Computed values

Within r2SCAN ΔSCF on r2SCAN+rVV10 geometries, a C atom (in a molecule with no bond to the surface; bonded to 3 H and C; 3.5 Å above the adsorbate-free surface's top heavy atom; one of 2 alike) of intact adsorbed (3-aminopropyl)triethoxysilane on amorphous SiO2 with 4.1 Si-CH3 per nm² (coverage 0.69 per nm²) (remark: its lab check passed, but had no case like this; one small patch, and a learned potential made the glass) is found to have a C 1s core-electron binding energy (CEBE) from the adsorbate-free substrate's vacuum level on a scale anchored to one measured line of 290.13 eV.